According to r²SCAN+rVV10, a parallel bilayer of Bi2Te3 with its upper layer shifted 5/6 of the cell's long diagonal from AbCaB BcAbC stacking (sites lettered from the bottom, anions in capitals, AbCaB CaBcA is at 1/3) (remark: not checked against measurements) has an energy relative to AbCaB CaBcA stacking of 94.38 meV per unit cell and a vdW gap d_vdW (atomic plane to atomic plane) of 3.664 Å.